Simulation summary

[MACE-MPA-0 (machine-learned potential)] Rh4Au2Ni5 intermetallic (P-1, no. 2): lowest ω_opt(Γ) (< 0 if imaginary) = 75.12 cm-1
[r²SCAN] FeMnPtPd2Ni3 (Pm, no. 6), 3 GPa: DOS near EF (about ±0.2 eV) = 0.723 states/eV per atom, degree of spin polarisation around EF = -58.93 %, maximum spin magnetic moment on a single atom = 3.751 Bohr magnetons
[MS1] Be2Mg5S4Se3 (R3m) (remark: doubtful: it includes the strain energy of another functional's geometry): E_form = -1.28 eV atom⁻¹
[v2-sregTM] Co2NiCu5 intermetallic (C2/m, no. 12): net spin moment = 0.48 Bohr magnetons per atom